DFT results

Calculations on Co on Ga's site in wurtzite GaN [P63mc] (charge -1, 3 unpaired electrons) with HSE06 yield a Co–N distance to the 3 nearest N neighbors of 2.01 angstrom, a k_stretch(Co–N) for the 3 nearest N atoms of 6.1 eV/Å², a separation between cobalt and its 4th closest neighboring nitrogen atom of 2.03 angstrom and a spring constant along the line from cobalt to the 4th closest nitrogen atom of 5.6 eV/Å².
Calculations on Co_Al in wurtzite aluminum nitride [No. 186] (neutral, 4 unpaired electrons) with r²SCAN yield a Co–N distance to the 3 nearest N neighbors of 1.94 angstrom, a k_stretch(Co–N) for the 3 nearest N atoms of 7.1 eV/Å², a separation between cobalt and its 4th closest neighboring nitrogen atom of 1.97 angstrom and a spring constant along the line from cobalt to the 4th closest nitrogen atom of 5.6 eV/Å².